{"formula": "aluminum nitride", "case": "substitutional sulfur impurity at the nitrogen site next to an aluminum vacancy (SN–VAl), charge 0, spin 1, about Cs symmetry, nucleus: Al with 4 N at 1.88 to 1.89 Å, 1.89 Å from the atom with the most spin, mean of 2 alike", "xc": "DFT-HSE06", "remark": "the isotropic part lacks core polarization", "principal ²⁷Al hyperfine value (smallest in size) [MHz]": -11.6, "principal ²⁷Al hyperfine value (middle in size) [MHz]": -13.3, "principal ²⁷Al hyperfine value (largest in size) [MHz]": -13.6}